DFT results

Calculations on CuFeSc<sub>2</sub>O<sub>6</sub> [C2/m] with r2SCAN+U yield a formation energy of -2.56 eV per atom.

With r²SCAN, we obtain for GaSiBO<sub>5</sub> [P2<sub>1</sub>/c] a formation energy of -2.55 eV per atom.

With r²SCAN, we obtain for Cu<sub>11</sub>O<sub>8</sub>(AsO<sub>4</sub>)<sub>2</sub> [P-1] a formation energy of -0.87 eV per atom.

Calculations on W3RhP2 [P-62m] with r2SCAN+rVV10 yield a formation energy of -0.13 eV per atom.

Calculations on Co<sub>3</sub>Ni [I4/mmm] with r²SCAN yield a formation energy of 0.00 eV per atom.

Calculations on Cu<sub>2</sub>Au<sub>4</sub>O<sub>3</sub> [C2] with r²SCAN yield a formation energy of -0.35 eV per atom.

With r²SCAN, we obtain for SrSc<sub>2</sub>IrO<sub>6</sub> [P2<sub>1</sub>/c] a formation energy of -2.80 eV per atom.

Calculations on LaW<sub>2</sub>As<sub>5</sub> [P2<sub>1</sub>/m] with r2SCAN+rVV10 yield a formation energy of -0.35 eV per atom.

With r²SCAN, we obtain for MoAgSi2 [P4mm] a formation energy of 0.00 eV per atom.

Calculations on HfO(NO<sub>3</sub>)<sub>2</sub> [C2/c] with r2SCAN+rVV10 yield a formation energy of -1.25 eV per atom.

Calculations on Pt2Os3O7 [Pnma] with r²SCAN yield a formation energy of -0.79 eV per atom.

Calculations on NaMn<sub>2</sub>P<sub>2</sub> [I4/mmm] with r²SCAN yield a formation energy of -0.62 eV per atom.